Simulation summary

Calculations on Li2AcBSe2S2 (space group Fmm2) with r2SCAN+D3(BJ)-ATM yield a volume of 20.1 Å³/atom.
Calculations on the potassium rubidium fluoride KRbF4 (space group No. 65) with r2SCAN+D3(BJ)-ATM yield a volume of 17.3 Å³/atom.